Compound, Space group, System, Method, Remark, Result
the first transition state in the aqueous cleavage of the Si-O bond of SiF3-OGa(OH)2(H2O) (a cluster model of a silicate of Ga) by acid hydrolysis with H3O⁺, -, "3 further explicit waters, etchant at 1 mol/L, associative path; at this point: Si-O forms", B3LYP-D4/C-PCM, -, Si-O distance (bond to the leaving group) 1.572 Å; magnitude of the imaginary frequency 52 cm-1; Si-O distance (forming bond) 2.526 Å; angle between the forming bond and the bond to the leaving group 82 degrees
"fluorine incorporated in place of oxygen in an amorphous oxide of In, Ga and Zn in the atomic ratio 10:1:1", -, "O site originally coordinated by Ga (1.83 Å), Zn (1.94 Å) and In (2.13 Å), EF at the CBM, referenced to ½F2 and ½O2", HISS, a learned potential made the glass; not checked against measurements; one site in one model; may include the glass's own relaxation; includes a lasting rearrangement of the glass, formation energy (charge +1) -1.85 eV
A-type La2O3, -, "Si atom occupying a La lattice site next to a H interstitial (Si_La–H_i), charge +2, C1 but nearly Cs symmetry, atom: the defect's Si, with 4 O as neighbours", DFT (r2SCAN), may depend on the cell's size and k-points, "on-site force constant (stiffest axis, with all other atoms held) 44.7 eV/Å²; on-site force constant (middle axis, with all other atoms held) 41.8 eV/Å²; on-site force constant (softest axis, with all other atoms held) 35.8 eV/Å²"
p(2×2)-O on Ru(0001) at a quarter monolayer in hcp hollows, -, "band of the antisymmetric C-H stretch of CH3 bonded to N (the lower in wavenumber of 2 such; 4 modes per cell) at the reacting site after the step Ti(NMe2)4 → Ti(NMe2)3* + NMe2*, cell area 1.0 nm²", r2SCAN+rVV10, not checked against measurements; the product may have lower forms, "infrared intensity (per cell, field normal to the surface) 20 km/mol"
bare wurtzite ZnO(10-10), -, "reaction NH3 → NH2* + H* (dissociative adsorption), 1.34 nm² supercell", r2SCAN+rVV10, -, H-O distance at the transition state (a bond that the reaction forms) 1.17 Å; N-Zn distance at the transition state (a bond that the reaction forms) 1.94 Å; H-N distance at the transition state (a bond that the reaction breaks) 1.36 Å; lower bound on the transition state's imaginary frequency 844 cm-1
a-SiO2 (4.1 OH/nm²), -, "reaction O-H* + O-Pd(hfac)* → (O)2Pd* + Hhfac (later ligand exchange; following O-H* + Pd(hfac)2 → O-Pd(hfac)* + Hhfac; the grafted Pd is bonded to one O and one OH of the surface), 1.45 nm² supercell", transition-state theory on rev-vdW-DF2//r2SCAN+rVV10, r2SCAN+rVV10 missed its lab check on barriers; may be largely strain; one patch of a glass that a learned potential made; the products lie above the transition state, "log10 of the rate constant of crossing the barrier in s⁻¹ (from the start of the path, 100 °C) -4.3; log10 of the rate constant of crossing the barrier in s⁻¹ (from the start of the path, 200 °C) -0.7; log10 of the rate constant of crossing the barrier in s⁻¹ (from the start of the path, 300 °C) 1.7; log10 of the rate constant of crossing the barrier in s⁻¹ (from the start of the path, 400 °C) 3.3"
amorphous InZnO_x (In/Zn = 2/1), -, "Zn atom (bonded to 4 O; 3.90 Å from the defect) at an O vacancy (charge +2; the missing O was bonded to 2 In and 1 Zn; nearest metals In at 2.4 Å, Zn at 2.6 Å, In at 2.8 Å, In at 3.0 Å and In at 3.1 Å)", DFT (r2SCAN), "such values missed their lab check; a learned potential made the glass; the sign means little, as η is near 1", quadrupole coupling C_Q of ⁶⁷Zn 15.3 MHz; field-gradient asymmetry η 0.96
Ta3N5, "Cmcm, #63", "Pb atom occupying a Ta lattice site (Pb_Ta), 8f position, 6-fold N coordination at mean distance 2.09 Å, μi set to the elemental phases", rev-vdW-DF2 with HSE06 band edges, not checked against measurements, formation energy with Fermi level in mid gap 7.49 eV; most stable charge with Fermi level in mid gap -1 e
five-coordinate site of GaF3(01-12), -, "reaction Ga* + 3 F* + 2 THF(g) → Ga vacancy + GaF3(THF)2(g) at a top Ga atom (originally bonded to 5 F), 2.01 nm² surface cell", ωB97M-V//r2SCAN+rVV10, not checked against measurements, overall reaction energy per atom removed 2.26 eV
monoclinic HfO2, -, "S atom occupying an O lattice site next to a vacancy on the O sublattice (S_O–V_O), charge +1, spin 1/2, on the O site with 3 Hf at a mean 2.08 Å and the O site with 3 Hf at a mean 2.08 Å, about C1 symmetry, nucleus: Hf with 6 O at 2.04 to 2.22 Å, with the most spin", hybrid DFT (HSE06), "hardly checked against measurements for such a metal; the orbital term is left out, and may be large; the isotropic part lacks core polarization", principal ¹⁷⁷Hf hyperfine value (smallest in size) 74.9 MHz; principal ¹⁷⁷Hf hyperfine value (middle in size) 79.9 MHz; principal ¹⁷⁷Hf hyperfine value (largest in size) 110 MHz
TiSi, Pnma, "Sc migration by the vacancy mechanism, on Ti's site, paired with a vacancy of Ti, axes b < c < a", DFT (r2SCAN), this method missed its lab check, activation energy of diffusion at a fixed vacancy concentration 3.17 eV
S diffusion along the Σ27 (115)[1-10] symmetric tilt grain boundary in fcc Cu, -, -, RPBE, the same calculation in r2SCAN missed its lab check, energy of the substitutional S above the most stable state of S there 0.00 eV; energy of the pair of substitutional S and a vacancy on Cu sites above the most stable state of S there 0.36 eV; energy of the S interstitial or interstitialcy above the most stable state of S there 0.32 eV
β-ZrF4(100) with one added ZrF4 unit, -, "reaction Zr* + 4 F* + SiH4(g) → ZrHF3(g) + SiH3F(g) at the added Zr atom (originally bonded to 6 F), 1.54 nm² surface cell", HSE06-D3(BJ)//r2SCAN+rVV10, r2SCAN+rVV10 missed its lab check on which materials etch, overall reaction energy per atom removed 2.70 eV
amorphous InGaZnO4 with a surface OH density of 6.9 nm⁻², -, "band of the O-H stretch of weakly hydrogen-bonded OH bonded to two Zn (one mode per cell) at the reacting site before the step O-H* + O-MoO2Cl* → (O)2MoO2* + HCl (earlier: MoO2Cl2 binds at O-H and loses Cl as HCl), cell area 1.2 nm²", rev-vdW-DF2, "one small patch, and a learned potential made the glass", mean length of the stretching bonds 0.976 Å
surface reaction HCOOH_ads → COOH_ads + H_ads on Mo(321) with 5.4 × 10¹⁴ cm⁻² of preadsorbed I, -, surface cell area 1.11 nm², optB88-vdW//rev-vdW-DF2, "the same calculation in rev-vdW-DF2 missed its lab check on clean surfaces' barriers; the layer rearranges into a higher form than its reference, and a lower one may exist; no saddle, as the path falls straight to the products", energy of the proposed path's top above the adsorbed reactant 0.28 eV; energy of the proposed path's top above the separately adsorbed products 0.82 eV
"HfO2:(La,Mo) in the polar Pca2₁ phase, on 12.5% and 6.25% of cation sites respectively", -, "zero stress, single Hf26La4Mo2O64 SQS, single domain, axis 1 ∥ long axis, axis 3 ∥ P (fluorite reference)", DFT (LDA), not checked against measurements, piezoelectric constant e33 -1.77 C/m²; piezoelectric constant e31 -1.65 C/m²; piezoelectric constant e32 -1.21 C/m²; piezoelectric constant e15 -0.11 C/m²; piezoelectric constant e24 0.76 C/m²